* Fm-3m MgO(100) on Pnnm InS(010): r²SCAN+rVV10 work of separation 0.330 J/m², shortest distance across 2.86 Å, interface dipole -0.208 eV
* P-3m1 Ta2C(01-11) on Fm-3m LiF(100): r²SCAN+rVV10 (remark: this method failed a lab check: work of separation) work of separation 0.436 J/m²
* Pmc21 ScAlN2(010) [wurtzite (10-10)] on P2/c ScNbO4(010): r²SCAN+rVV10 work of separation 1.75 J/m², shortest distance across 2.13 Å, interface dipole -0.905 eV
* P-3m1 SnS2(0001) on P21/c Ba3P14(10-1): r²SCAN+rVV10 work of separation 0.255 J/m², shortest distance across 2.11 Å, interface dipole 1.13 eV
* P6/mmm ScB2(10-11) on P63/mmc ZrNi3(0001): r²SCAN+rVV10 work of separation 3.91 J/m², shortest distance across 2.12 Å, contact potential -0.888 eV
* hexagonal BN(0001) on a CdCl$_2$(0001) substrate: r²SCAN+rVV10 work of separation 0.258 J/m², shortest distance across 3.38 Å, interface dipole -0.0352 eV
* LiRhO$_2$(0001) on a CuInSe$_2$(103) substrate: r²SCAN+rVV10 work of separation 0.642 J/m², shortest distance across 2.16 Å, interface dipole -2.56 eV
* Au(111) on a CaMg$_2$As$_2$(10-11) substrate, coincidence cell 3: r²SCAN+rVV10 (remark: this method failed a lab check: work of separation) work of separation 1.19 J/m²
* Tl(0001) on Y2SiO5(001) (X2 oxyorthosilicate structure): r²SCAN+rVV10 (remark: this method failed a lab check: a work of adhesion's change between two substrates) work of separation 0.640 J/m², work of adhesion (at most twice the metal's surface energy) 0.635 J/m², contact angle 69.2 degrees
* BaPd(010) on an AlInP$_2$(100) [zincblende (110)] substrate: r²SCAN+rVV10 (remark: this method failed a lab check: work of separation) work of separation 1.11 J/m²
* SrTiO$_3$(100) on a Ba$_2$NF(10-14) substrate: r²SCAN+rVV10 work of separation 3.03 J/m², shortest distance across 1.83 Å, interface dipole 2.37 eV
* NaTmS$_2$(0001) on a CuGaSe$_2$(101) substrate: r²SCAN+rVV10 work of separation 0.261 J/m², shortest distance across 2.90 Å, interface dipole -0.838 eV
* NbAs$_2$(20-1) on a CdTe(110) substrate: r²SCAN+rVV10 (remark: this method failed a lab check: work of separation) work of separation 0.606 J/m²
* LaMg$_2$(110) on a Sn(100) substrate: r²SCAN+rVV10 work of separation 2.00 J/m², shortest distance across 2.83 Å, contact potential -0.555 eV
* PdSi(111) on a V$_2$O$_5$(001) substrate: r²SCAN+rVV10 (remark: this method failed a lab check: work of separation) work of separation 1.71 J/m²
* Ge(111) on a tetragonal HfO$_2$(100) substrate, coincidence cell 3: r²SCAN+rVV10 work of separation 1.18 J/m², shortest distance across 1.81 Å, interface dipole 1.50 eV